{"compound": "B1 Bi1 Y3", "space_group": "Pm-3m", "method": "r2SCAN+rVV10", "interband ε2 (3 eV)": 16, "interband ε2 (5 eV)": 6.1}
{"compound": "Ag4 Ba1 La1", "space_group": "Pmmm", "method": "DFT (r2SCAN)", "interband ε2 (0.5 eV)": 48, "interband ε2 (0.75 eV)": 38, "interband ε2 (1 eV)": 30, "interband ε2 (1.25 eV)": 22, "interband ε2 (1.5 eV)": 17, "interband ε2 (2 eV)": 11}
{"compound": "Pt2CuSn4", "space_group": "R-3m", "method": "DFT (r2SCAN)", "interband ε2 (0.5 eV)": 57, "interband ε2 (0.75 eV)": 64, "interband ε2 (1 eV)": 43, "interband ε2 (1.25 eV)": 33, "interband ε2 (1.5 eV)": 25, "interband ε2 (2 eV)": 14}
{"compound": "Al2 Ga1 Ti3", "space_group": "Cmmm", "method": "DFT (r2SCAN)", "interband ε2 (3 eV)": 13, "interband ε2 (5 eV)": 12}
{"compound": "N1 Sc2 Zn1 Zr1", "space_group": "P4/mmm", "method": "DFT (r2SCAN)", "interband ε2 (0.5 eV)": 4.7, "interband ε2 (0.75 eV)": 5.7, "interband ε2 (1 eV)": 12, "interband ε2 (1.25 eV)": 15, "interband ε2 (1.5 eV)": 20, "interband ε2 (2 eV)": 18}
{"compound": "F1 Ni1 O3 Sr2", "space_group": "I4mm", "method": "r2SCAN+U", "interband ε2 (0.5 eV)": 10, "interband ε2 (0.75 eV)": 15, "interband ε2 (1 eV)": 5.7, "interband ε2 (1.25 eV)": 2.6, "interband ε2 (1.5 eV)": 1.9, "interband ε2 (2 eV)": 0.91}
{"compound": "Ag1 Pd6 Sc5", "space_group": "Immm", "method": "DFT (r2SCAN)", "interband ε2 (3 eV)": 7.0, "interband ε2 (5 eV)": 14}
{"compound": "Al4 Au8 La1", "space_group": "I4/mmm", "method": "DFT (r2SCAN)", "interband ε2 (3 eV)": 9.2, "interband ε2 (5 eV)": 6.2}
{"compound": "C1 Ni1 Sr1", "space_group": "P4/nmm", "method": "r2SCAN+rVV10", "interband ε2 (3 eV)": 5.7, "interband ε2 (5 eV)": 3.1}
{"compound": "Ca3 Cu6 Ga2", "space_group": "Im-3m", "method": "DFT (r2SCAN)", "interband ε2 (3 eV)": 8.8, "interband ε2 (5 eV)": 4.6}
{"compound": "B1 Mg2 Pt2 Rh4", "space_group": "I4/mmm", "method": "DFT (r2SCAN)", "interband ε2 (3 eV)": 11, "interband ε2 (5 eV)": 5.4}
{"compound": "Al2 Hf1 Si1", "space_group": "Cmcm", "method": "DFT (r2SCAN)", "interband ε2 (3 eV)": 23, "interband ε2 (5 eV)": 11}
{"compound": "BaIn3Ga", "space_group": "I4mm", "method": "DFT (r2SCAN)", "interband ε2 (0.5 eV)": 54, "interband ε2 (0.75 eV)": 26, "interband ε2 (1 eV)": 25, "interband ε2 (1.25 eV)": 27, "interband ε2 (1.5 eV)": 30, "interband ε2 (2 eV)": 26}
{"compound": "Hf3 N2 Sc1", "space_group": "P-3m1", "method": "DFT (r2SCAN)", "interband ε2 (3 eV)": 9.3, "interband ε2 (5 eV)": 7.7}
{"compound": "Mg1 Ru1 Sn1", "space_group": "Imma", "method": "DFT (r2SCAN)", "interband ε2 (3 eV)": 8.2, "interband ε2 (5 eV)": 7.5}
{"compound": "Y8CTe4S3", "space_group": "R-3m", "method": "DFT (r2SCAN)", "interband ε2 (3 eV)": 5.4, "interband ε2 (5 eV)": 7.7}